Computed values

| Compound | Theory | Result | expt. |
|---|---|---|---|
| cubic Si(111)/hexagonal Si₃N₄(0001) heterointerface | r2SCAN+rVV10 with HSE06 band edges | valence band lineup (Si measured from Si₃N₄) 1.72 eV; conduction band lineup (Si measured from Si₃N₄) -2.95 eV | the interface of Si with Si3N4 (amorphous): valence band offset 1.5 eV (Si's edge is the higher, film, high-field injection and XPS), conduction band offset 2 eV (Si3N4's edge is the higher, film, high-field injection and XPS) |
| Ir(111) on CaWO4(001) (scheelite structure) | r2SCAN+rVV10 with HSE06 band edges | φBn 1.66 eV | - |